Calculations on N at the O position in monoclinic HfO2 in P21/c (3-fold Hf-coordinated O site, mean distance 2.08 Å, total magnetic moment 1 μB for q = +2 and 0 μB for q = +1, metastable configuration for q = +1) with HSE06 (remark: it has rearranged away from the named sites; one charge is never the lowest (negative U); the host also self-traps holes; from an extrapolated curve; such barriers missed their lab check, and real ones can be far lower) yield a classical capture barrier from the configuration-coordinate curves (hole capture at charge +1) of 0.02 eV.